{"compound": "O vacancy with 2 N in place of 2 O beside it near the interface of Al2O3 on Al0.25Ga0.75N(0001)", "system": "0.8 Å into the amorphous Al2O3 from interface 1, the Ga face, (0001), of Al0.25Ga0.75N against Al2O3", "method": "DFT (r2SCAN)", "remark": "one site in one model; shallow levels aren't counted", "stable charge state at the VBM of Al₀.₂₅Ga₀.₇₅N [e]": 1, "q (EF at Al₀.₂₅Ga₀.₇₅N CBM) [e]": 0.00}
{"compound": "gallium on the silicon site near the interface of Si₃N₄ on polar-face Al₀.₂₅Ga₀.₇₅N", "system": "5.6 Å into the amorphous Si3N4 from interface 1, the metal face, (0001), of Al0.25Ga0.75N against Si3N4, at a site bonded to 4 N", "method": "DFT (r2SCAN)", "remark": "one site in one model; shallow levels aren't counted; includes a wider rearrangement of the stack", "stable charge state at the VBM of Al₀.₂₅Ga₀.₇₅N [e]": 1, "q (EF at Al₀.₂₅Ga₀.₇₅N CBM) [e]": -1}